At the DFT-LDA level, C₈H₆I₄ (P-1) shows a hole mass (harmonic mean over directions) of 1.181 m_e.